formula, symmetry, functional, elastic constant C44 [GPa], Poisson's ratio (Hill average), Vickers hardness (empirical estimate) [GPa], longitudinal speed of sound in a polycrystal [km/s], transverse speed of sound in a polycrystal [km/s], elastic Debye temperature [K]
InGa4N2As3, #160, PET-OMat-S (machine-learned potential), 34.43, 0.282, 5.745, 4.790, 2.637, 324.4